[DFT-r2SCAN] Sr2ZrGeS5 in Cmc21: linear pressure coefficient of Eg = -114 meV/GPa, theoretical band-gap deformation potential dE_g/d ln V = 4.81 eV, theoretical aV (lowest direct gap) = 3.90 eV, B = 42.4 GPa
[r²SCAN+rVV10] Cs2PtCl4 in P4/mmm: linear pressure coefficient of Eg = -37.4 meV/GPa, theoretical band-gap deformation potential dE_g/d ln V = 0.48 eV, theoretical aV (lowest direct gap) = 0.48 eV, B = 12.7 GPa
[DFT-r2SCAN] tetragonal zircon BiVO4: linear pressure coefficient of Eg = -45.5 meV/GPa, theoretical band-gap deformation potential dE_g/d ln V = 5.52 eV, theoretical aV (lowest direct gap) = 5.56 eV, B = 121 GPa; vs experiment: BiVO4 (C2/c): bulk modulus = 150 GPa
[r²SCAN+rVV10] Fe2VS3 in P21/m: linear pressure coefficient of Eg = -36.8 meV/GPa, theoretical band-gap deformation potential dE_g/d ln V = 1.03 eV, theoretical aV (lowest direct gap) = 1.03 eV, d ln M/d ln V = 0.27, B = 28.0 GPa
[r²SCAN+U] Ba3ZrV2O9 in C2: linear pressure coefficient of Eg = -47.5 meV/GPa, theoretical band-gap deformation potential dE_g/d ln V = 6.06 eV, d ln M/d ln V = 0.69, B = 127 GPa
[DFT-r2SCAN] MgAl2S4 in Pnma: linear pressure coefficient of Eg = -15.6 meV/GPa, theoretical band-gap deformation potential dE_g/d ln V = 1.10 eV, theoretical aV (lowest direct gap) = 1.05 eV, B = 70.4 GPa
[r²SCAN+U] FeGa2SnO6 in P1: linear pressure coefficient of Eg = 20.7 meV/GPa, theoretical band-gap deformation potential dE_g/d ln V = -3.92 eV, theoretical aV (lowest direct gap) = -3.99 eV, d ln M/d ln V = 0.00, B = 189 GPa
[r²SCAN+U] MgFeSnF6 in C2: linear pressure coefficient of Eg = -22.3 meV/GPa, theoretical band-gap deformation potential dE_g/d ln V = 1.33 eV, theoretical aV (lowest direct gap) = 0.36 eV, d ln M/d ln V = 0.00, B = 59.6 GPa
[DFT-r2SCAN] Na3Y(BO3)2 in P21/c: linear pressure coefficient of Eg = 116 meV/GPa, theoretical band-gap deformation potential dE_g/d ln V = -7.08 eV, theoretical aV (lowest direct gap) = -7.08 eV, B = 60.9 GPa
[r²SCAN+rVV10] BaAg2SiTeS3 in Cm: linear pressure coefficient of Eg = -56.2 meV/GPa, theoretical band-gap deformation potential dE_g/d ln V = 2.33 eV, theoretical aV (lowest direct gap) = 4.74 eV, B = 41.5 GPa
[DFT-r2SCAN] α-LiGaSiO4: linear pressure coefficient of Eg = 38.6 meV/GPa, theoretical band-gap deformation potential dE_g/d ln V = -3.77 eV, theoretical aV (lowest direct gap) = -3.65 eV, B = 97.9 GPa
[r²SCAN+rVV10] C5H14N2O7Se2V in P21: linear pressure coefficient of Eg = 20.4 meV/GPa, theoretical band-gap deformation potential dE_g/d ln V = -0.46 eV, theoretical aV (lowest direct gap) = -0.58 eV, B = 22.5 GPa